First-principles data

[HSE06-D3(BJ)//r²SCAN+rVV10] hydroxylated α-quartz SiO2(0001) surface with a geminal silanol density of 9.7 OH/nm², etch step (*O)2Si(OH)2 + HF(g) + HF(g) → (*O)2SiF(OH) + HF(g) + H2O(g) (HF replacing OH, with a second HF as the proton's relay), 1.44 nm^2 surface supercell (remark: not checked against measurements): initial-state coadsorption energy E_coads for both molecules (negative values indicate binding) = -1.11 eV
[HSE06-D3(BJ)//r²SCAN+rVV10] (2×1) Ge(100) with one hydrogen atom chemisorbed on each atom of the surface dimers, etch step (*Ge)2(*GeH)GeH + H2O(g) + H2O(g) → (*Ge)2GeH(OH) + *GeH2 + H2O(g) (H2O breaking the Ge-Ge dimer bond, with a second H2O as the proton's relay), supercell cross-section 1.28 nm² (remark: not checked against measurements): E(slab with both reactants co-adsorbed) − E(slab) − ΣE(isolated molecules) = -0.60 eV
[r²SCAN+rVV10] β-Si3N4(0001) with 6.0 Si-H and 6.0 NH per nm², etch step (*N)2(*NH)SiH + HF(g) + NH3(g) → (*N)2(*NH)SiF + H2(g) + NH3(g) (HF replacing H, with NH3 as the proton's relay), supercell cross-section 1.50 nm² (remark: not checked against measurements): E(slab with both reactants co-adsorbed) − E(slab) − ΣE(isolated molecules) = -1.20 eV, E(separated products) − E(separated reactants) = -1.62 eV, final-state energy relative to the separated reactants (products still adsorbed) = -1.98 eV, total desorption energy of the two gaseous products = 0.36 eV